Computed values

[DFT (r2SCAN)] LiZnSCl (space group R3m): bulk modulus B = 47 GPa
[hybrid DFT (HSE06)] half-Heusler LuPdSb: theoretical energy gap = 0.38 eV